DFT results

1. tetragonal LaIrSbO in #129: vdW-DF-C09 DOS near E$_{F}$ (about ±0.2 eV) 0.333 states/eV per atom
2. tetragonal Ti$_{2}$Pd$_{2}$In in #127: r²SCAN+SOC DOS near E$_{F}$ (about ±0.2 eV) 0.718 states/eV per atom
3. monoclinic InSbTe$_{4}$ in #12, (010) slab, 8.6 Å film: PBEsol DOS near E$_{F}$ (about ±0.2 eV) 0.520 states/eV per atom
4. hexagonal TiGe$_{2}$ in #180: LDA DOS near E$_{F}$ (about ±0.2 eV) 0.449 states/eV per atom
5. tetragonal Hf$_{5}$Zn in #123, (110) slab, 6.7 Å film: HSE06 DOS near E$_{F}$ (about ±0.2 eV) 1.087 states/eV per atom
6. tetragonal Ti$_{5}$Co$_{4}$Cu in #123, (110) slab, 8.3 Å film: LDA DOS near E$_{F}$ (about ±0.2 eV) 1.103 states/eV per atom, maximum site-projected spin moment 0.010 Bohr magnetons
7. orthorhombic Hf$_{2}$BN in #63, (001) slab, 9.5 Å film: r²SCAN+SOC DOS near E$_{F}$ (about ±0.2 eV) 0.440 states/eV per atom
8. tetragonal IrRh$_{3}$ in #139, (100) slab, 5.7 Å film: r2SCAN DOS near E$_{F}$ (about ±0.2 eV) 1.405 states/eV per atom
9. orthorhombic RuRhPtAl$_{3}$ in #38, (010) slab, 6.2 Å film: mBEEF DOS near E$_{F}$ (about ±0.2 eV) 0.447 states/eV per atom
10. Sc5TiIn6 in Immm, (001) surface, 19.9 Å film: r2SCAN DOS near E$_{F}$ (about ±0.2 eV) 0.577 states/eV per atom, maximum site-projected spin moment 1.464 Bohr magnetons
11. Hf$_{5}$In$_{2}$, (100)-cut slab, about 13 Å thick ({211} on the underlying cubic axes): HSE06 DOS near E$_{F}$ (about ±0.2 eV) 0.780 states/eV per atom
12. Nb4InTe4Se4 in F-43m, (001) surface, 16.5 Å film: r2SCAN DOS near E$_{F}$ (about ±0.2 eV) 0.487 states/eV per atom
13. orthorhombic La$_{3}$Cu in #44, (100) slab, 5.4 Å film: HSE06 (remark: doubtful) DOS near E$_{F}$ (about ±0.2 eV) 1.028 states/eV per atom
14. Ni2AgIn2 in P-3m1, (10-10) surface, 11.2 Å film: r2SCAN DOS near E$_{F}$ (about ±0.2 eV) 0.560 states/eV per atom
15. Sc3PTe in P21/m: PBEsol DOS near E$_{F}$ (about ±0.2 eV) 0.866 states/eV per atom, G$_{VRH}$ 43.93 GPa, VRH-averaged elastic modulus E 112.0 GPa, Poisson's ratio from the Hill-averaged bulk and shear moduli 0.275, polycrystalline longitudinal sound velocity 5.519 km/s, polycrystalline transverse sound velocity 3.074 km/s
16. Hf2Si in I4/mcm, (100) surface, 6.5 Å film: HSE06 DOS near E$_{F}$ (about ±0.2 eV) 0.474 states/eV per atom
17. rhombohedral Be$_{6}$NiZn in #166: r²SCAN+rVV10 DOS near E$_{F}$ (about ±0.2 eV) 0.182 states/eV per atom
18. Ge2Te3 in P-31m: r²SCAN+rVV10 DOS near E$_{F}$ (about ±0.2 eV) 0.354 states/eV per atom
19. Sr$_{2}$Au$_{2}$Bi, (110)-cut slab, about 14 Å thick (on the ordered crystal's own axes), with Ca for the outermost Sr: PBEsol DOS near E$_{F}$ (about ±0.2 eV) 0.303 states/eV per atom
20. orthorhombic CaRuO$_{3}$ in #62, (001) slab, 7.9 Å film: HSEsol DOS near E$_{F}$ (about ±0.2 eV) 0.107 states/eV per atom, spin polarization around the Fermi energy -100 %
21. SrMg2SnSi in I4mm, (100) surface, 9.2 Å film: r2SCAN DOS near E$_{F}$ (about ±0.2 eV) 0.381 states/eV per atom
22. monoclinic Sr$_{3}$In$_{4}$Ga$_{2}$ in #12, (010) slab, 9.7 Å film: optB88-vdW DOS near E$_{F}$ (about ±0.2 eV) 0.651 states/eV per atom
23. Ti3Cu in P4/mmm, (110) surface, 8.1 Å film: r2SCAN DOS near E$_{F}$ (about ±0.2 eV) 1.317 states/eV per atom
24. monoclinic Fe$_{2}$Pd$_{8}$Au in #12, (001) slab, 11.8 Å film: HSE06 DOS near E$_{F}$ (about ±0.2 eV) 0.356 states/eV per atom, spin polarization around the Fermi energy -43.29 %, maximum site-projected spin moment 3.845 Bohr magnetons